monoclinic MgH4O2At2 (C2/m, monoclinic), N(O) defect, substitution level 1/8 | HSE06 | theoretical widest gap near the Fermi level: 1.825 eV | theoretical gap between filled and empty levels: 1.715 eV | net spin moment of the cell: 1 μB | largest spin moment on one atom: 0.601 μB
tetragonal KNaLaNbO5 (P4/nmm, tetragonal), Ge(Nb) defect, substitution level 1/4 | HSE06 | theoretical widest gap near the Fermi level: 3.681 eV | theoretical gap between filled and empty levels: 1.169 eV | net spin moment of the cell: 1 μB | largest spin moment on one atom: 0.239 μB